Calculated properties

| formula | space group | case | method | remark | result |
|---|---|---|---|---|---|
| Hf2AlN | R-3m | (11-20) surface, 9.5 Å film | HISS | doubtful: it includes the strain energy of another functional's geometry | surface energy 2.1 J/m² |
| AgBC<sub>4</sub>N<sub>4</sub> | P-43m | selenium substitutional on nitrogen (SeN), sublattice concentration 1/16 | AM05 | - | computed widest gap near the Fermi level 2.571 eV; computed gap between filled and empty levels 0.000 eV |
| Cs2ZnSnSe4 | I-42m | - | GGA-PBEsol | - | volume 31 Å³ per atom |
| Si<sub>6</sub>CSn<sub>4</sub>Ge | P1 | - | SevenNet-0 (machine-learned potential) | - | formation energy 0.3 eV per atom |
| Al<sub>2</sub>C (10-10) surface | P6<sub>3</sub>/mmc | 13.5 Å thick | rVV10 | doubtful: it includes the strain energy of another functional's geometry | surface energy 1.2 J/m² |
| RbCuCl<sub>3</sub> (100) surface | I4/mcm | 3.5 Å thick | PET-OMat-S (machine-learned potential) | - | surface energy 0.1 J/m² |
| HfZr<sub>2</sub>Cu (110) surface | P4/mmm | 6.7 Å thick | HISS | - | computed band gap 0.0 eV |
| InAlSe<sub>2</sub> (100) surface | P-1 | 14.8 Å thick | HSE06 hybrid DFT | - | ionization energy 5.1 eV |